DFT results

We ran r²SCAN+rVV10 on bis(cyclopentadienyl)dimethylhafnium adsorbed on a full inhibitor layer of (dimethylamino)trimethylsilane (bound by SiMe3(NMe2) + H* → SiC3H9* + C2H7N; 2.8 per nm²) on amorphous SiO₂ surface bearing 4.1 OH groups per nm² (supercell area of 1.45 nm²) (remark: one patch of a glass that a learned potential made; the slab has a lower form) and found that its minimum distance between hydrogen atoms of the molecule and hydrogen atoms of the inhibitors is 2.26 Å, its vertical distance of the precursor's Hf above the undisturbed layer's highest heavy atom is 2.3 Å and its adsorbate net charge from Bader analysis is 0.01 e.